DFT results

crystal	case	functional	remark	harmonic wavenumber [cm-1]	harmonic wavenumber with D in place of H [cm-1]
amorphous InGaZnO4 with 6.9 OH per nm²	band of the bend of OH bonded to Ga and In (the lower in wavenumber of 2 such; one mode per cell) at the reacting site before the step O-H* + Si2Cl6 → O-Si(SiCl3)Cl2* + HCl (SiCl3 = trichlorosilyl), 1.2 nm² cell	r2SCAN+rVV10	such values missed their lab check in r2SCAN+rVV10; one small patch, and a learned potential made the glass; less sure, as it couples to atoms that were held	392	317